First-principles data

Al6N4AsP [Cm]; PBE; bulk modulus: 133 GPa